Simulation summary

- SrFe$_3$O(PO$_4$)$_3$ in P2$_1$/m, No. 11, (10-1)-oriented surface, top layer SrO, then P: r2SCAN+U outward displacement of the outermost O atoms relative to the slab centre 0.12 angstrom, outward displacement of the outermost Sr atoms relative to the slab centre -0.24 angstrom
- potassium thallium oxide KTlO$_2$ in R-3m, No. 166, (10-14)-oriented surface, top layer O, then KTl: r2SCAN meta-GGA outward displacement of the outermost O atoms relative to the slab centre -0.03 angstrom
- barium tetrafluoroborate in C2/m, No. 12, (100)-oriented surface, top layer F, then B: r2SCAN meta-GGA outward displacement of the outermost F atoms relative to the slab centre -0.02 angstrom
- tungsten aluminium boride MAB phase, (100)-oriented surface, top layer WAlB, then WAlB: r2SCAN meta-GGA outward displacement of the outermost B atoms relative to the slab centre -0.07 angstrom, outward displacement of the outermost W atoms relative to the slab centre -0.16 angstrom, outward displacement of the outermost Al atoms relative to the slab centre 0.19 angstrom
- GeSb$_4$Te$_4$ in P-3m1, No. 164, (10-11)-oriented surface, top layer Te, then Sb and Te: r2SCAN+rVV10 outward displacement of the outermost Te atoms relative to the slab centre 0.17 angstrom
- cobalt gallium boride Co$_{21}$Ga$_2$B$_6$ in Fm-3m, No. 225, (100)-oriented surface, top layer half a layer of Ga, then B: r2SCAN meta-GGA outward displacement of the outermost Ga atoms relative to the slab centre -0.19 angstrom
- MgNi2Bi4 in Cmcm, (023) surface, ending in Bi over Bi, MgBi, Ni and NiBi: r2SCAN+rVV10 outward displacement of the outermost Bi atoms relative to the slab centre -0.23 angstrom
- platinum silver silicide Pt$_5$AgSi in P4/mmm, No. 123, (100)-oriented surface, top layer half a layer of Pt$_2$Ag, then Pt$_3$Si: r2SCAN meta-GGA outward displacement of the outermost Pt atoms relative to the slab centre -0.23 angstrom, outward displacement of the outermost Ag atoms relative to the slab centre -0.08 angstrom
- Fe6GaSi in P4/mmm, (101) surface, ending in half a plane of Fe over 2 Fe and GaSi: r2SCAN meta-GGA outward displacement of the outermost Fe atoms relative to the slab centre -0.28 angstrom
- Gd$_2$CCl in R-3m, No. 166, (01-12)-oriented surface, top layer Gd, then CCl: r2SCAN meta-GGA outward displacement of the outermost Gd atoms relative to the slab centre -0.11 angstrom
- NdB4 in P4/mbm, (100) surface, ending in NdB over B: r2SCAN meta-GGA outward displacement of the outermost B atoms relative to the slab centre 0.00 angstrom, outward displacement of the outermost Nd atoms relative to the slab centre 0.03 angstrom
- indium ruthenium oxide InRu$_2$O$_6$ in P-3m1, No. 164, (10-10)-oriented surface, top layer half a layer of O, then half a layer of O, half a layer of InRu$_2$, half a layer of O, half a layer of O and 2 O: r2SCAN meta-GGA outward displacement of the outermost O atoms relative to the slab centre 0.06 angstrom
- Y4ZrN5 in I4/m, (001) surface, ending in Y4ZrN5 over Y4ZrN5: r2SCAN meta-GGA outward displacement of the outermost Zr atoms relative to the slab centre -0.23 angstrom, outward displacement of the outermost Y atoms relative to the slab centre -0.04 angstrom
- yttrium tin telluride Y$_4$SnTe$_3$ in I4/mmm, No. 139, (100)-oriented surface, top layer Y$_4$SnTe$_3$, then Y$_4$SnTe$_3$: r2SCAN+rVV10 outward displacement of the outermost Te atoms relative to the slab centre 0.20 angstrom, outward displacement of the outermost Sn atoms relative to the slab centre 0.20 angstrom
- FeB-type YbCu, (100)-oriented surface, top layer Cu, then Yb: r2SCAN meta-GGA outward displacement of the outermost Cu atoms relative to the slab centre -0.24 angstrom
- Ba$_3$Se$_4$I$_2$ in C2/c, No. 15, (110)-oriented surface, top layer I, then Se: r2SCAN+rVV10 outward displacement of the outermost I atoms relative to the slab centre -0.15 angstrom
- lanthanum cobalt antimonide LaCoSb$_2$ in P4/nmm, No. 129, (100)-oriented surface, top layer LaCoSb$_2$, then LaCoSb$_2$: r2SCAN meta-GGA outward displacement of the outermost Co atoms relative to the slab centre -0.26 angstrom, outward displacement of the outermost La atoms relative to the slab centre -0.10 angstrom
- Cu3Au-type MnPt$_3$, (111)-oriented surface, top layer MnPt$_3$, then MnPt$_3$: r2SCAN meta-GGA outward displacement of the outermost Mn atoms relative to the slab centre 0.04 angstrom, outward displacement of the outermost Pt atoms relative to the slab centre -0.02 angstrom
- Er-Pd-Zn compound ErPdZn in P-62m, No. 189, (10-10)-oriented surface, top layer Er, then Pd: r2SCAN meta-GGA outward displacement of the outermost Er atoms relative to the slab centre -0.20 angstrom
- calcium antimonide Ca$_5$Sb$_3$ in P6$_3$/mcm, No. 193, (10-11)-oriented surface, top layer half a layer of Ca, then Sb: r2SCAN+rVV10 outward displacement of the outermost Ca atoms relative to the slab centre -0.45 angstrom
- Y3Au in Pnma, (100) surface, ending in Y over Au: r2SCAN meta-GGA outward displacement of the outermost Y atoms relative to the slab centre -0.28 angstrom
- maricite-type AgMgVO$_4$, (101)-oriented surface, top layer O (out of Ag$_2$VO), then 2 O, Ag$_2$V (out of Ag$_2$VO) and V: r2SCAN meta-GGA outward displacement of the outermost O atoms relative to the slab centre -0.14 angstrom
- lithium hydrogen difluoride in R-3m, No. 166, (10-14)-oriented surface, top layer F, then LiH: r2SCAN meta-GGA outward displacement of the outermost F atoms relative to the slab centre -0.13 angstrom
- CaAl2Ge2O8 in P-3, (0001) surface, ending in half a plane of Ca over 3 O: r2SCAN meta-GGA outward displacement of the outermost Ca atoms relative to the slab centre -0.64 angstrom
- titanium nitride Ti$_3$N in R-3c, No. 167, (10-10)-oriented surface, top layer Ti$_3$N, then Ti$_3$N: r2SCAN meta-GGA outward displacement of the outermost Ti atoms relative to the slab centre -0.08 angstrom, outward displacement of the outermost N atoms relative to the slab centre -0.15 angstrom
- potassium hexafluoroarsenate(V) in R-3m, No. 166, (10-11)-oriented surface, top layer half a layer of K, then 2 F: r2SCAN meta-GGA outward displacement of the outermost K atoms relative to the slab centre -0.48 angstrom
- chalcopyrite zinc silicon diphosphide, (110)-oriented surface, top layer ZnSiP$_2$, then ZnSiP$_2$: r2SCAN meta-GGA outward displacement of the outermost Zn atoms relative to the slab centre -0.38 angstrom, outward displacement of the outermost Si atoms relative to the slab centre -0.44 angstrom
- calcium vanadium oxide Ca$_5$VO$_6$ in C2/m, No. 12, (10-1)-oriented surface, top layer Ca$_5$VO$_6$, then Ca$_5$VO$_6$: r2SCAN+U outward displacement of the outermost O atoms relative to the slab centre -0.05 angstrom, outward displacement of the outermost Ca atoms relative to the slab centre 0.00 angstrom, outward displacement of the outermost V atoms relative to the slab centre -0.19 angstrom
- cubic rubidium cadmium trifluoride in Pm-3m, No. 221, (210)-oriented surface, top layer half a layer of RbF, then CdF$_2$: r2SCAN meta-GGA outward displacement of the outermost Rb atoms relative to the slab centre -0.32 angstrom, outward displacement of the outermost F atoms relative to the slab centre -0.23 angstrom
- La2TeS2 in P-3m1, (01-11) surface, ending in S over La: r2SCAN+rVV10 outward displacement of the outermost S atoms relative to the slab centre 0.04 angstrom
- cesium tetraiodomercurate(II) in P2$_1$/m, No. 11, (10-1)-oriented surface, top layer Cs, then I: r2SCAN+rVV10 outward displacement of the outermost Cs atoms relative to the slab centre -0.18 angstrom
- ZnSiAsP in Cc, No. 9, (010)-oriented surface, top layer ZnAs, then SiP: r2SCAN meta-GGA outward displacement of the outermost As atoms relative to the slab centre 0.37 angstrom, outward displacement of the outermost Zn atoms relative to the slab centre -0.44 angstrom